First-principles data

When an F atom (bonded to In of the surface; accepting 2 H bonds from O) of reacted HF (split into F (on In) and H (on O)) on hydroxylated bixbyite In₂O₃(111) surface with 3.4 bridging OH groups per nm² (areal coverage of 0.56 per square nanometer) is calculated with PBEsol ΔSCF on r2SCAN+rVV10 geometries (remark: its lab check passed, but had no case like this; other products may be lower), the F 1s binding energy (referenced to the vacuum level of the adsorbate-free surface, calibrated to one measured line) is 687.86 eV. We ran r2SCAN ΔSCF on r2SCAN+rVV10 geometries on an F atom (in F4W; bonded to W) of the adsorbed product of the step O-H* + O-WF5* → (O)2WF4* + HF (earlier: WF6 binds at O-H and loses F as HF) on a-InGaZnO₄ with OH coverage of 6.9 nm⁻² (areal coverage of 0.86 per square nanometer) (remark: its lab check passed, but had no case like this; one small patch, and a learned potential made the glass; the surface is metastable, as it has a lower form; the product may have lower forms; less sure, as electrons probably drifted into a level that the hole pulls down) and found that its F 1s binding energy (referenced to the vacuum level of the adsorbate-free surface, calibrated to one measured line) is 690.57 eV. We ran HSE06 ΔSCF on an added F atom (bonded to 2 Al at 1.75 to 1.96 Å with an angle of 100°; 1.8 Å into the amorphous Al2O3 from the interface) at an O vacancy with added 2 F (charge 0; 0.9 Å into the amorphous Al2O3 from the interface) in a stack of a-Al₂O₃ on a-InGaZn₄O₇ (remark: atoms' shifts narrowly missed their lab check; one small model of the interface) and found that its core-level F 1s binding energy (on a scale that puts the mean O 1s line of the amorphous Al2O3 at 531 eV, calibrated to one measured line of each element) is 685.89 eV. We ran PBEsol ΔSCF on r2SCAN+rVV10 geometries on an F atom (bonded to Si of the surface) of reacted HF (split into F (on Si) and H (on C)) on 4H-SiC slab with a bare (112̄0) face (areal coverage of 0.93 per square nanometer) (remark: other products may be lower) and found that its F 1s binding energy (referenced to the vacuum level of the adsorbate-free surface, calibrated to one measured line) is 690.61 eV.